According to r²SCAN, orthorhombic AlRu2La2 [Immm, no. 71] has an aluminum 3p occupation number per atom of 1.8 and an occupied Al 3p band centre relative to E_F of -2.71 eV.